Task: estimate the r2SCAN+rVV10 result for the band of the S-H stretch of weakly hydrogen-bonded SH2 bonded to Zn (one mode per cell) at the reacting site after the step S-H* + HfCl4 → S-HfCl3* + HCl on mixed adlayer of H2S, SH and H on sphalerite-structure ZnS(110), formed by adsorbing one molecule per top-layer Zn and dissociating a third of the molecules (1.2 nm² cell) (remark: the product may have lower forms; rough for a hydrogen-bonded group).
Answer: Morse estimate of the anharmonic vibrational wave number 2286 cm^-1

Task: estimate the r2SCAN+rVV10 result for the band of the O-H stretch of weakly hydrogen-bonded OH bonded to Hf and Si (one mode per cell) at the reacting site before the step (O)2HfCl2* + H2O → (O)2HfCl(OH)* + HCl (earlier: HfCl4 binds at O-H and loses Cl as HCl, then the grafted group loses Cl as HCl to another O-H) on SiO2 (amorphous, surface OH: 4.1 nm⁻²) (1.5 nm² cell) (remark: such values missed their lab check in r2SCAN+rVV10; one small patch, and a learned potential made the glass; rough for a hydrogen-bonded group).
Answer: Morse estimate of the anharmonic vibrational wave number 3447 cm^-1